Computed values

Compound  Case  Theory  Remark  Vertical level above valence band of orthorhombic Hf0.5Zr0.5O2 (charge +2 to +1) [eV]  Lattice relaxation energy following the vertical +2 → +1 transition [eV]  1D configuration coordinate offset ΔQ, charge states +2/+1 [amu^½ Å]
O-vacancy defect near the Hf0.5Zr0.5O2(100) (orthorhombic)/SiO2 (amorphous) interface  3.3 Å into the amorphous SiO2 from interface 2, at a site bonded to 2 Si  HSE06  one site in one model; a metastable level; this method missed its lab check; includes rebonding  5.04  2.85  11.3